{"formula": "chalcopyrite In0.5Ga0.5P", "case": "gap: HSE06, wavelength: 589, thickness: 500", "xc": "r2SCAN with independent particles and HSE06's gap, where absorption reaches 1 per μm", "photon energy at which absorption reaches 1 per μm [eV]": 2.27}
{"formula": "Ti6Sr2O13", "sg": "C2/m", "xc": "r2SCAN+U with independent particles and r2SCAN+U's gap, where absorption reaches 1 per μm", "remark": "by direct transitions alone, 0.06 eV above the indirect gap", "photon energy at which absorption reaches 1 per μm [eV]": 0.87}
{"formula": "TiBi2O5", "sg": "Cmc21", "case": "gap: HSE06, wavelength: 589, thickness: 500", "xc": "r2SCAN with independent particles and HSE06's gap, where absorption reaches 1 per μm", "remark": "by direct transitions alone, 0.13 eV above the indirect gap", "photon energy at which absorption reaches 1 per μm [eV]": 4.01}
{"formula": "MgCu2SiTe4", "sg": "I-42m", "xc": "r2SCAN+rVV10 with independent particles and HSE06's gap, where absorption reaches 1 per μm", "remark": "by direct transitions alone, 0.13 eV above the indirect gap", "photon energy at which absorption reaches 1 per μm [eV]": 1.69}
{"formula": "CuGdS2", "sg": "P21/c", "xc": "r2SCAN with independent particles and HSE06's gap, where absorption reaches 1 per μm", "photon energy at which absorption reaches 1 per μm [eV]": 2.25}
{"formula": "Zn2La2O5", "sg": "Pnma", "case": "gap: HSE06, wavelength: 589, thickness: 500", "xc": "r2SCAN with independent particles and HSE06's gap, where absorption reaches 1 per μm", "remark": "1.59 eV above the gap", "photon energy at which absorption reaches 1 per μm [eV]": 4.99}
{"formula": "cadmium orthosilicate", "sg": "R-3", "xc": "r2SCAN with independent particles and HSE06's gap, where absorption reaches 1 per μm", "remark": "0.48 eV above the gap", "photon energy at which absorption reaches 1 per μm [eV]": 3.93}
{"formula": "MnCaSrO4", "sg": "I4mm", "xc": "r2SCAN+U with independent particles and r2SCAN+U's gap, where absorption reaches 1 per μm", "photon energy at which absorption reaches 1 per μm [eV]": 1.56}
{"formula": "Bi6TiO16P2", "sg": "C2", "xc": "r2SCAN with independent particles and HSE06's gap, where absorption reaches 1 per μm", "remark": "0.35 eV above the gap", "photon energy at which absorption reaches 1 per μm [eV]": 4.50}
{"formula": "double perovskite AlSr2SbO6", "xc": "r2SCAN with independent particles and HSE06's gap, where absorption reaches 1 per μm", "remark": "0.82 eV above the gap", "photon energy at which absorption reaches 1 per μm [eV]": 5.06}
{"formula": "CuMnO2", "sg": "C2/m", "case": "gap: HSE06, wavelength: 589, thickness: 50", "xc": "r2SCAN+U with independent particles and HSE06's gap, where absorption reaches 1 per μm", "remark": "by direct transitions alone, 0.44 eV above the indirect gap", "photon energy at which absorption reaches 1 per μm [eV]": 2.47}
{"formula": "Gd2MoO6", "sg": "C2/c", "xc": "r2SCAN+U with independent particles and r2SCAN+U's gap, where absorption reaches 1 per μm", "remark": "0.48 eV above the gap", "photon energy at which absorption reaches 1 per μm [eV]": 2.97}
{"formula": "CrPtSbO6", "sg": "P21", "case": "gap: own, wavelength: 589, thickness: 50", "xc": "r2SCAN+U with independent particles and r2SCAN+U's gap, where absorption reaches 1 per μm", "remark": "by direct transitions alone, 0.12 eV above the indirect gap", "photon energy at which absorption reaches 1 per μm [eV]": 1.26}
{"formula": "beta-iron(II) molybdate", "xc": "r2SCAN+U with independent particles and r2SCAN+U's gap, where absorption reaches 1 per μm", "photon energy at which absorption reaches 1 per μm [eV]": 2.09}
{"formula": "ordered Sc0.25Al0.75N", "sg": "Pmn21", "xc": "r2SCAN with independent particles and HSE06's gap, where absorption reaches 1 per μm", "photon energy at which absorption reaches 1 per μm [eV]": 5.33}
{"formula": "SiPN3", "sg": "P21", "xc": "r2SCAN with independent particles and HSE06's gap, where absorption reaches 1 per μm", "remark": "by direct transitions alone, 0.12 eV above the indirect gap", "photon energy at which absorption reaches 1 per μm [eV]": 5.90}